Computed values

formula & symmetry & system & functional & remark & result \\
\hline
quartz (silicon dioxide) & P3221 & Fe(Si), charge 0, spin 2, about C2 symmetry, nucleus: Si with 4 O at 1.60 to 1.62 Å, 3.2 Å from the atom with the most spin, mean of 2 alike & DD-PBE0 on HSE06 geometries & - & Voronoi spin population of the atom 0.012 electrons \\
orthorhombic Al3Ni5 & Cmmm & Ni_Al–V_Al defect complex, with b the longer of the a and b axes & DFT (PBEsol) & the same calculation in r2SCAN missed its lab check on diffusion in compounds; a lower form of the defect may exist & effective defect formation energy in the stoichiometric compound at 300 °C 1.99 eV \\
Ir(111) + 5.2 S/nm² (adsorbed on the bare surface) & - & surface unit cell of 0.76 nm² & r2SCAN+rVV10 & from a provisional projection & mean sulfur–iridium ICOHP for added sulfur bound to 3 iridium atoms in a face-centered cubic hollow site -3.37 eV; ICOBI_avg(S–Ir) for fcc-hollow S adatoms each bound to 3 Ir 0.55 \\
a-InZnO (In:Zn = 1:1) & - & O atom (neighbours Zn at 1.91 Å (which has 4 O), Zn at 2.06 Å (4 O), In at 2.10 Å (5 O), In at 2.27 Å (6 O); H at 2.20 Å; 2.2 Å from the defect) at interstitial H (charge 0; as H on metal; nearest metals Zn at 1.6 Å, Zn at 1.9 Å, In at 2.4 Å, Zn at 3.1 Å and Zn at 3.2 Å) & DFT (r2SCAN) & a learned potential made the glass; the structure isn't a minimum in HSE06; this form is never the stable one in HSE06 & site-projected s spin magnetisation (PAW sphere) 0.003 electrons; p contribution to the atom's net spin in its projector augmented-wave (PAW) sphere 0.109 electrons \\